DFT results

- cubic Laves phase TaCr2: r2SCAN+rVV10 electronic DOS in a window of about ±0.2 eV centered on the Fermi energy 0.870 states/eV per atom
- Ag2In5 in C2/m: HISS+SOC electronic DOS in a window of about ±0.2 eV centered on the Fermi energy 0.330 states/eV per atom
- ScNiNS in P4/mmm: LDA electronic DOS in a window of about ±0.2 eV centered on the Fermi energy 0.452 states/eV per atom, avg. Fermi velocity vF 4.939 10⁵ m/s
- Y2NBi in P4/nmm, shear strain of +2.25% between the [100] and [001] directions: r2SCAN electronic DOS in a window of about ±0.2 eV centered on the Fermi energy 0.067 states/eV per atom, energy difference ΔE with respect to the unstrained lattice 0.859 meV atom⁻¹, shear stress τ 0.521 GPa
- In4NSb3 in I222: MS-PBEl (remark: doubtful: the k-mesh, or the interpolation on it, may be too coarse) electronic DOS in a window of about ±0.2 eV centered on the Fermi energy 0.465 states/eV per atom
- Na4Si3Ge in Pmm2: PBEsol electronic DOS in a window of about ±0.2 eV centered on the Fermi energy 0.265 states/eV per atom
- IrO3 in R-3c, biaxial ε∥ = -1%, (11-20) plane: r2SCAN electronic DOS in a window of about ±0.2 eV centered on the Fermi energy 0.438 states/eV per atom, energy difference ΔE with respect to the unstrained lattice 2.388 meV atom⁻¹, average in-plane stress (σxx + σyy)/2 (tensile > 0) -3.248 GPa
- ZrNiAuSi2 in I-4m2: r2SCAN electronic DOS in a window of about ±0.2 eV centered on the Fermi energy 0.337 states/eV per atom, Voigt–Reuss–Hill shear modulus 64.94 GPa, Young's modulus (Voigt–Reuss–Hill average) 172.6 GPa, c11 228.7 GPa, c12 118.6 GPa, c13 139.7 GPa
- Ir2AgCu3Al2 in R3m, biaxial ε∥ = +2%, (0001) plane: optB88-vdW electronic DOS in a window of about ±0.2 eV centered on the Fermi energy 0.427 states/eV per atom
- Sr2Fe2BiAsN in Cm: r2SCAN electronic DOS in a window of about ±0.2 eV centered on the Fermi energy 0.299 states/eV per atom, max. atomic spin moment ms 2.745 μB
- ZrRu5Si4 in P4/mmm, shear strain of +3.38% between the [001] and [100] directions: r2SCAN electronic DOS in a window of about ±0.2 eV centered on the Fermi energy 0.361 states/eV per atom, energy difference ΔE with respect to the unstrained lattice 1.376 meV atom⁻¹, shear stress τ 1.195 GPa
- Cr7Ge in Pm-3: MS-PBEl electronic DOS in a window of about ±0.2 eV centered on the Fermi energy 0.719 states/eV per atom
- RhCu2Al4 in Cmmm, (001) plane strained biaxially by +2%, remaining dimensions unchanged: r2SCAN electronic DOS in a window of about ±0.2 eV centered on the Fermi energy 0.232 states/eV per atom, average in-plane stress (σxx + σyy)/2 (tensile > 0) 6.379 GPa
- Ru3Ni2Cu in P4mm, -2.25% biaxial strain in the (001) plane, other dimensions held: PBEsol electronic DOS in a window of about ±0.2 eV centered on the Fermi energy 1.161 states/eV per atom, energy difference ΔE with respect to the unstrained lattice 24.03 meV atom⁻¹, average in-plane stress (σxx + σyy)/2 (tensile > 0) -14.76 GPa
- RhTi4Al5 in P4/mmm: r2SCAN+SOC electronic DOS in a window of about ±0.2 eV centered on the Fermi energy 0.751 states/eV per atom
- Ru3NiAl4 in Cmmm, -0.8% [001] uniaxial strain: mBEEF electronic DOS in a window of about ±0.2 eV centered on the Fermi energy 0.459 states/eV per atom
- CoNi2Cd in P4/mmm: PBEsol electronic DOS in a window of about ±0.2 eV centered on the Fermi energy 0.965 states/eV per atom, avg. Fermi velocity vF 2.761 10⁵ m/s, near-EF spin polarization -63.65 %, max. atomic spin moment ms 1.774 μB, magnetocrystalline anisotropy energy (MAE, easy axis positive) -0.046 meV atom⁻¹, volumetric magnetocrystalline anisotropy Kmc (positive for easy axis, negative for easy plane) -0.592 MJ/m³
- WRh2Al in P4/mmm, (100) plane strained biaxially by +2%, remaining dimensions unchanged: SCAN electronic DOS in a window of about ±0.2 eV centered on the Fermi energy 0.271 states/eV per atom, avg. Fermi velocity vF 6.802 10⁵ m/s, average in-plane stress (σxx + σyy)/2 (tensile > 0) 11.63 GPa
- CoCu in Pm-3m: PBEsol electronic DOS in a window of about ±0.2 eV centered on the Fermi energy 0.862 states/eV per atom, avg. Fermi velocity vF 3.312 10⁵ m/s, near-EF spin polarization -66.10 %, max. atomic spin moment ms 1.436 μB
- LaMnTiSi2 in I-4m2, at the lattice parameters of LaMnTiGe2: r2SCAN (remark: doubtful) electronic DOS in a window of about ±0.2 eV centered on the Fermi energy 0.703 states/eV per atom, near-EF spin polarization -33.58 %, max. atomic spin moment ms 3.692 μB, M_orb for the most magnetic atomic species 0.009 μB
- B2 IrAl in Pm-3m, +3% uniaxial strain along [110]: MS1 (remark: doubtful) electronic DOS in a window of about ±0.2 eV centered on the Fermi energy 0.378 states/eV per atom
- VRu3 in Pm-3m: MS-PBEl electronic DOS in a window of about ±0.2 eV centered on the Fermi energy 1.126 states/eV per atom, avg. Fermi velocity vF 4.512 10⁵ m/s
- Ni2AgCu4 in Imm2: vdW-DF3-opt2 electronic DOS in a window of about ±0.2 eV centered on the Fermi energy 0.564 states/eV per atom
- Sc4S3 in Cmmm, (001) plane strained biaxially by -4.5%, remaining dimensions unchanged: r2SCAN electronic DOS in a window of about ±0.2 eV centered on the Fermi energy 0.439 states/eV per atom, energy difference ΔE with respect to the unstrained lattice 61.51 meV atom⁻¹, average in-plane stress (σxx + σyy)/2 (tensile > 0) -12.44 GPa
- HfTa4C3N in Cm: LDA (VWN) electronic DOS in a window of about ±0.2 eV centered on the Fermi energy 0.435 states/eV per atom
- LaCa6 in R-3: HSEsol electronic DOS in a window of about ±0.2 eV centered on the Fermi energy 1.211 states/eV per atom
- rock salt InTe: r2SCAN-L electronic DOS in a window of about ±0.2 eV centered on the Fermi energy 0.527 states/eV per atom, avg. Fermi velocity vF 8.557 10⁵ m/s
- Y2RuZnC in P4/mmm, biaxial ε∥ = -2%, (100) plane: HSE06 electronic DOS in a window of about ±0.2 eV centered on the Fermi energy 0.232 states/eV per atom, energy difference ΔE with respect to the unstrained lattice 17.89 meV atom⁻¹, average in-plane stress (σxx + σyy)/2 (tensile > 0) -7.960 GPa
- FeNiAs in P-62m: TPSS (remark: not the ground state) electronic DOS in a window of about ±0.2 eV centered on the Fermi energy 0.851 states/eV per atom, near-EF spin polarization -36.29 %, max. atomic spin moment ms 2.097 μB
- NbCoCu4 in F-43m, (001) plane strained biaxially by +3%, remaining dimensions unchanged: LDA (remark: doubtful: the average over energy may be far from the value at the Fermi level itself, and can even change the other way) electronic DOS in a window of about ±0.2 eV centered on the Fermi energy 0.420 states/eV per atom
- Sb2AsTe in R-3m, at the lattice parameters of Bi2AsTe: optB86b-vdW (remark: doubtful) electronic DOS in a window of about ±0.2 eV centered on the Fermi energy 0.690 states/eV per atom, avg. Fermi velocity vF 8.734 10⁵ m/s
- Zr4Ir2Co in R-3m: PBEsol electronic DOS in a window of about ±0.2 eV centered on the Fermi energy 0.727 states/eV per atom, near-EF spin polarization 20.48 %, max. atomic spin moment ms 0.895 μB